DFT results

cleavage of the In(NH2)–H bond in gas-phase InH(NH2) by CCSD(T)//ωB97X-D3(BJ) (remark: not checked against measurements) => bond cleavage energy at 0 K 1.01 eV
wz-AlN with In on 8.33% of all cation sites, ordered into alternate cation layers along c, stress-free, Al44In4N48 cell, uniform polarization reversal through the layered hexagonal structure by r²SCAN (remark: the same calculation in r2SCAN+rVV10 missed its lab check; real films switch at far lower fields) => intrinsic Ec from the steepest slope of the path (forward) 35.9 MV/cm, backward intrinsic coercive field (maximum-slope estimate from the switching path) 36.0 MV/cm
adsorbed BN(C(CH3)(NCH3))(CH3) on the (0001) surface of ruthenium by RPBE//rev-vdW-DF2 (remark: the same calculation in rev-vdW-DF2 missed its lab check) => formation energy (gas-phase reference states: BH3, NH3, CH4, H2) 3.03 eV
O atom transfer from adsorbed WOF to the Si-terminated (112) surface of tetragonal WSi2, leaving WF* by r²SCAN+rVV10//rev-vdW-DF2 (remark: this method puts whole depositions too far uphill; the surface itself rearranges) => ΔEr (each adsorbed species calculated separately) 0.02 eV
amorphous SiO2 with 4.1 OH/nm², full inhibitor layer of chlorotrimethylsilane (bound by SiMe3Cl + H* → SiC3H9* + HCl), 1.45 nm² cell, 2.8 molecules per nm² by r²SCAN+rVV10 (remark: one patch of a glass that a learned potential made; the slab has a lower form; this layer may not form) => highest occupied state of the slab referenced to the vacuum level -6.93 eV, LUMO energy of the slab relative to the vacuum level -1.23 eV
amorphous Al2O3 with 7.2 OH/nm², MoO2Cl2 adsorbed on a full inhibitor layer of chlorotrimethylsilane (bound by SiMe3Cl + H* → SiC3H9* + HCl; 2.7 per nm²), 1.11 nm² cell by transition-state theory on ωB97M-V//r²SCAN+rVV10 (remark: not checked against measurements; one patch of a glass that a learned potential made; the slab has a lower form; with estimated vibrations) => log10 of the rate constant for non-dissociative desorption in s⁻¹ at 250 °C 12.3
Si(100)-(2×1), with one H on each dimer atom, carrying the product of Mo(CO)6 → Mo(CO)5* + CO, reaction Mo(CO)5* + H2 → Mo(CO)4(H2)* + CO, 1.18 nm² cell by HSE06-D3(BJ)//r²SCAN+rVV10 (remark: not checked against measurements; a lower path may exist; the ligand could probably leave far faster unaided) => transition-state energy relative to the adsorbed state 1.45 eV, apparent barrier (transition state vs. separated reactants) 1.36 eV
reaction H2* + F* → HF* + H* on Mo(110) by RPBE//rev-vdW-DF2 (remark: probably too high; only an estimate, as no saddle converged) => activation barrier from reactants adsorbed at infinite separation 0.54 eV